Computed values

formula  symmetry  case  theory  remark  result
Cd<sub>4</sub>LaGd<sub>3</sub>Pd<sub>8</sub>  Pm-3m  -  MACE-MPA-0 (machine-learned potential)  -  volume 20.5 Å³ per atom
Ti<sub>4</sub>In<sub>2</sub>C  I4<sub>1</sub>/amd  Zr<sub>Ti</sub> defect (13-fold site), substituted fraction x = 1/16  DFT (r2SCAN)  -  substitution energy -0.15 eV
CdInPSe  R3m  (11-20)-oriented surface, 4.2 Å thin film  vdW-DF  doubtful: it includes the strain energy of another functional's geometry  surface energy 0.41 J/m²
MgIr<sub>2</sub>In  Fm-3m  neutral Mg<sub>In</sub> defect, simulation box of 32 atoms  DFT (r2SCAN)  -  mean outward shift of the defect site's first shell of neighbours -0.022 Å; largest shift of a host atom 0.022 Å
AlB<sub>4</sub>N<sub>4</sub>P  Cm  -  DFT (r2SCAN)  -  density 3.331 g/cm³; mean distance to the nearest neighbour 1.637 Å; lattice constant a 14.53 Å; lattice constant b 2.797 Å; lattice constant c 4.003 Å; β of the conventional cell 105.6 °
Lu<sub>3</sub>In<sub>3</sub>Te<sub>2</sub>Se<sub>4</sub>  P1  -  PET-OMAD-S (machine-learned potential)  -  shear modulus (Hill average) 14.01 GPa; Young's modulus (Hill average) 36.05 GPa; highest zone-centre vibration of the computed cell 156.7 cm⁻¹; energy of mixing from LuInSe2 and LuInTe2 in the R3m structure 6.610 meV/atom; Poisson's ratio (Hill average) 0.287; longitudinal speed of sound in a polycrystal 2.571 km/s
Y3Si2  P4/mbm  neutral Y vacancy (6-fold site), 30-atom cell  DFT (PBEsol)  -  density of states within about 0.4 eV of the Fermi level 0.778 states/eV per atom
Pt<sub>5</sub>In<sub>2</sub>  Cccm  -  DFT (PBEsol)  without LO-TO splitting  highest zone-center phonon 198 cm⁻¹
Cd3S2Te  Fdd2  -  HISS+SOC  -  calculated band gap 1.89 eV
wolframite-type magnesium molybdate  -  Si<sub>Mg</sub> defect, substituted fraction x = 1/4  DFT (PBEsol)  -  calculated gap between filled and empty levels 0.000 eV
Ti<sub>2</sub>V<sub>2</sub>Ir  I4/mmm  (110)-oriented surface, 8.6 Å thin film  DFT (PBEsol)  -  work function 4.54 eV
Ti5Se8  C2/m  S substituting for Se (site 3 of 3), 1 in 16  optB88-vdW  -  density of states within about 0.4 eV of the Fermi level 0.707 states/eV per atom